Si(100)-(2×1), with one NH2 and one H on each dimer, and every NH2 on the same side of the row, F atom (in F4S, which has no bond to the surface; bonded to S; one of 2 alike) of reacted SF6 (split into F4S (with no bond to the surface) and 2 × F (on Si)), coverage 0.85 per nm² | r2SCAN ΔSCF on r2SCAN+rVV10 geometries (remark: not checked against measurements; other products may be lower) | ΔBE_initial(F 1s) vs. F bonded to S in SF6(g): -0.43 eV
clean Si0.5Ge0.5(100)-p(2×2) with buckled dimers, F atom (bonded to Si of the surface) of reacted WF6 (split into F5W (on Ge and Si) and F (on Si)), adsorbed at a surface density of 0.82 × 10¹⁴ per cm² | r2SCAN ΔSCF on r2SCAN+rVV10 geometries (remark: not checked against measurements; one random arrangement of the alloy; other products may be lower) | ΔBE_initial(F 1s) vs. F bonded to W in WF6(g): -1.53 eV